FeTa2Te6 [C2/m]
functional: r²SCAN+rVV10
lead of parallel spins over the best other order: -35 meV per magnetic atom

Gd2MnCrO6 [P21/c]
functional: r²SCAN+U
lead of parallel spins over the best other order: -14 meV per magnetic atom

Ni2Pd2Cu [I4/mmm]
functional: r2SCAN meta-GGA
lead of parallel spins over the best other order: 5 meV per magnetic atom

Fe21Ga7O40 [C2]
functional: r²SCAN+U
lead of parallel spins over the best other order: -108.3 meV per magnetic atom